DFT results

Within HISS, a neutral Au-on-Ca antisite in CaPdAu [C2/m] (36-atom cell) is found to have a density of states within about 0.4 eV of the Fermi energy of 0.267 states/eV per atom.

Within r2SCAN, Na substituting for Hf (site 2 of 2) in Hf2Zr2WC5 [R3m] (1 in 6) is found to have a substitution energy of 7.06 eV.

A vanadium atom occupying a tin lattice site in stannite SnCoCu₂Se₄ (substituted fraction x = 1/4) was studied in LDA, where its substitution energy equals 0.13 eV.

Within LDA (VWN), AuCu3-type Pb₃U (remark: not the ground state) is found to have a magnetization M of 0.61 μB/atom.

Within PBEsol, monoclinic InCd₂NaS₄ [No. 8] is found to have a ΔHf of -0.70 eV/atom.

Within r2SCAN, tetragonal NaCsSb [No. 139] is found to have a theoretical minimum direct band gap of 0.342 eV.

A two-dimensional crystal of monoclinic CdSbO₂F [No. 11] (1 ML) was studied in HSE06+D3, where its average distance from each atom to its closest neighbor equals 2.075 Å, its thickness d from the bottommost to the topmost atom equals 4.635 Å, its cell parameter a equals 4.112 Å and its unit cell dimension b equals 7.330 Å.

monoclinic La₃NPSb [No. 11] was studied in SevenNet-l3i5 (machine-learned potential), where its frequency of the lowest Γ-point optical mode (negative values denote imaginary frequencies) equals 49.34 1/cm.